Simulation summary

Calculations on AlInO3 [Pm-3m, No. 221] with optB86b-vdW yield a density of states within about 0.2 eV of the Fermi energy of 0.268 states/eV per atom.